Calculated properties

Compound  Symmetry  Case  Method  Remark  Result
Ag₈Al₈CaSr₃  I4mm  -  DFT (PBEsol)  -  formation energy -0.27 eV per atom
CoGaRhZn  F4̄3m  neutral Ga monovacancy, 32-site supercell, all Δμ = 0 relative to the elemental phases  HSE06 hybrid DFT  doubtful: it includes the strain energy of another functional's geometry  formation energy 4.20 eV
As₃Ca₆O₂  Fmmm  Sb dopant on an As site (8-fold site), 1 of 9 replaced  HSE06 hybrid DFT  -  density of states within about 0.4 eV of the Fermi level 0.447 states/eV per atom
Cu₃NiSeTe₃  R3m  -  DFT (PBEsol)  -  formation energy -0.05 eV per atom
(100)-oriented magnesium acetylide surface  P4₂/mnm  11.8 Å thick film  r2SCAN meta-GGA  -  surface energy 1.16 J/m²
(110)-oriented CuRu₂Sc₃ surface  P4/mmm  9.1 Å thick film  DFT (PBEsol)  -  surface energy 1.90 J/m²
MgCd2HgTe4  -  (11-20) film, about 9 Å thick  r2SCAN meta-GGA  -  ionization energy 5.52 eV
C₂HfSc₃Sn₂  P3m1  -  vdW-DF3-opt1  -  density of states within about 0.4 eV of the Fermi level 0.341 states/eV per atom
HfO₄V  P2/c  neutral Hf-on-vanadium antisite, 24-atom host supercell  SCAN0  -  computed gap between filled and empty levels 3.976 eV; net spin moment of the cell 3 μB; largest spin moment on one atom 1.004 μB
AuSc  -  (110)-oriented slab, approximately 14 Å thick, with Mn on the outermost Sc sites  optB88-vdW  -  work function 4.10 eV
La2Ir3Ni  R-3m  -  PBEsol+DMFT  -  largest lasting moment of a d shell in the paramagnet 0.088 μB; largest instantaneous moment of a d shell 1.059 μB
La2S2Po  P-3m1  -  DFT (PBEsol)  -  formation energy -1.95 eV per atom